Calculations on CdZn4SeTe4 in R3m, rhombohedral (+2.4% (10-10) biaxial strain, out-of-plane dimension fixed) with r²SCAN+D4 yield an E_strained − E_unstrained of 11.61 meV atom⁻¹ and an average in-plane stress (σxx + σyy)/2 (tensile > 0) of 2.602 GPa.
With vdW-DF, we obtain for ZrSi2C3 in Imm2, orthorhombic (+3% uniaxial strain parallel to [010]) an E_strained − E_unstrained of 7.139 meV atom⁻¹ and a σ (uniaxial, tension positive) of 5.943 GPa.
With CHGNet 0.3.0+D3(BJ) (machine-learned potential), we obtain for SrV2O6 in C2/m, monoclinic (+1.6% biaxial strain parallel to (010)) an E_strained − E_unstrained of 1.707 meV atom⁻¹ and an average in-plane stress (σxx + σyy)/2 (tensile > 0) of 1.051 GPa.
With HSE06 hybrid DFT, we obtain for CdHg4SeTe4 in R3m, rhombohedral (+4.5% (11-20) biaxial strain, out-of-plane dimension fixed) an E_strained − E_unstrained of 36.30 meV atom⁻¹ and an average in-plane stress (σxx + σyy)/2 (tensile > 0) of 3.164 GPa.
Calculations on cinnabar-type CdTe (-0.5% uniaxial strain parallel to [1-100]) with DFT-LDA yield an E_strained − E_unstrained of -4.947 meV atom⁻¹ and a σ (uniaxial, tension positive) of -0.182 GPa.
Calculations on Sr2N2Cl in C2/c, monoclinic (-3% biaxial strain parallel to (001)) with MACE-MPA-0 (machine-learned potential) yield an E_strained − E_unstrained of 11.82 meV atom⁻¹ and an average in-plane stress (σxx + σyy)/2 (tensile > 0) of -3.306 GPa.
Calculations on Cu2ZnSnS4 in I-4 (-2.4% biaxial strain in the (001) plane) with PBEsol+D3(BJ) yield an E_strained − E_unstrained of 4.863 meV atom⁻¹ and an average in-plane stress (σxx + σyy)/2 (tensile > 0) of -2.120 GPa.
With mBEEF, we obtain for ScGaAl2N4 in P3m1, trigonal (-1.5% uniaxial strain parallel to [0001]) an E_strained − E_unstrained of 2.153 meV atom⁻¹ and a σ (uniaxial, tension positive) of -3.967 GPa.
Calculations on ordered Mg0.5Zn0.5O in Pmmn, orthorhombic (+3% biaxial strain parallel to (100)) with r2SCAN meta-GGA yield an E_strained − E_unstrained of 18.44 meV atom⁻¹ and an average in-plane stress (σxx + σyy)/2 (tensile > 0) of 10.18 GPa.
Calculations on ZnS in P3m1 (+2% biaxial strain in the (10-10) plane, other dimensions held) with PET-MAD-S 1.6 (machine-learned potential) yield an E_strained − E_unstrained of 8.363 meV atom⁻¹ and an average in-plane stress (σxx + σyy)/2 (tensile > 0) of 3.261 GPa.
Calculations on ScGa2AlN4 in P3m1, trigonal (-3% biaxial strain parallel to (0001)) with PET-OMat-S (machine-learned potential) yield an E_strained − E_unstrained of 25.37 meV atom⁻¹ and an average in-plane stress (σxx + σyy)/2 (tensile > 0) of -11.54 GPa.
With MACE-MPA-0+D3(BJ) (machine-learned potential), we obtain for ZrSn2S2Se4 in P3m1 (+1.2% uniaxial strain along [0001]) an E_strained − E_unstrained of 0.331 meV atom⁻¹ and a σ (uniaxial, tension positive) of 0.361 GPa.